Calculated properties

Task: estimate the r2SCAN+rVV10 result for RhCu2 [P-3m1].
Answer: density 10.37 g/cm³, energy above competing phases 41 meV/atom, cohesive energy 4.65 eV/atom and states at Fermi level 0.54 per eV per atom

Task: estimate the HSE06 result for scheelite SmVO4.
Answer: density 5.93 g/cm³ and energy above competing phases 44 meV/atom

Task: estimate the r2SCAN+rVV10 result for BaSiP2 [C2/c].
Answer: density 3.80 g/cm³, energy above competing phases 55 meV/atom and cohesive energy 4.37 eV/atom

Task: estimate the r2SCAN result for TaNbAl6 [P4/mmm].
Answer: density 5.76 g/cm³, energy above competing phases -1 meV/atom, cohesive energy 4.92 eV/atom and states at Fermi level 0.14 per eV per atom

Q: What does r2SCAN give for WRu3Si2 [P4/mmm]?
A: The density is 11.50 g/cm³, the energy above competing phases is -5 meV/atom, the cohesive energy is 6.50 eV/atom and the states at Fermi level is 0.35 per eV per atom.

Task: estimate the r2SCAN+rVV10 result for Ca2CuGa [P21/m].
Answer: density 3.57 g/cm³, energy above competing phases 38 meV/atom, cohesive energy 3.19 eV/atom and states at Fermi level 0.51 per eV per atom

As measured, NaPd3Sn2 (CeCo3B2 type, P6/mmm) has a density of 7.8 g/cm³ (directly measured, not X-ray density).
Q: What does r2SCAN give for NaPd3Sn2 [P6mm]?
A: The density is 7.86 g/cm³, the energy above competing phases is -1 meV/atom, the cohesive energy is 3.80 eV/atom and the states at Fermi level is 0.51 per eV per atom.

Q: What does r2SCAN give for Tl2Nb3Se6 [R32]?
A: The density is 7.12 g/cm³, the energy above competing phases is -20 meV/atom, the cohesive energy is 4.45 eV/atom and the states at Fermi level is 0.33 per eV per atom.

Q: What does r2SCAN+rVV10 give for Hf2FeSi2 [C2/m]?
A: The density is 10.03 g/cm³, the energy above competing phases is 8 meV/atom, the cohesive energy is 6.35 eV/atom and the states at Fermi level is 0.44 per eV per atom.

In experiments on SrCeO3 (Pnma), the density is 5.81 g/cm³ (orthorhombic perovskite, 298 K, theoretical density from lattice parameters, X-ray diffraction).
Task: estimate the r2SCAN result for perovskite SrCeO3.
Answer: density 5.74 g/cm³, energy above competing phases 21 meV/atom and cohesive energy 6.29 eV/atom

Task: estimate the r2SCAN result for NbMn2Pd9 [P4/mmm].
Answer: density 10.67 g/cm³, energy above competing phases 37 meV/atom, cohesive energy 4.53 eV/atom and states at Fermi level 0.45 per eV per atom

Task: estimate the r2SCAN+rVV10 result for HgInAlTe4 [I-4].
Answer: density 6.03 g/cm³, energy above competing phases -5 meV/atom and cohesive energy 2.85 eV/atom

Q: What does r2SCAN give for Eu4As2O [I4/mmm]?
A: The density is 7.18 g/cm³, the energy above competing phases is -3 meV/atom, the cohesive energy is 4.33 eV/atom and the states at Fermi level is 0.08 per eV per atom.

Task: estimate the r2SCAN result for EuYIn [P63/mmc].
Answer: density 6.53 g/cm³, energy above competing phases 9 meV/atom, cohesive energy 3.38 eV/atom and states at Fermi level 0.47 per eV per atom

Q: What does r2SCAN give for Ba5In4Te4S7 [Imm2]?
A: The density is 4.83 g/cm³, the energy above competing phases is -5 meV/atom and the cohesive energy is 4.04 eV/atom.

In the lab, Cu2ZnSiTe4 (I-42m) shows a density of 5.77 g/cm³ (stannite, 300 K, X-ray).
Task: estimate the r2SCAN result for stannite Cu2ZnSiTe4 [I-42m].
Answer: density 5.71 g/cm³, energy above competing phases 12 meV/atom and cohesive energy 3.11 eV/atom